ScAgCuIn (F-43m), (110) surface, 6.9 Å film | r2SCAN+D3(BJ) | calculated electronic band gap: 0.00 eV